{"formula": "ErH₂/Si(111) contact", "xc": "r²SCAN with HSE06 band edges", "remark": "this method failed its lab check; 4f levels left out", "Schottky barrier to the conduction band [eV]": 0.20, "Schottky barrier to the valence band [eV]": 0.92}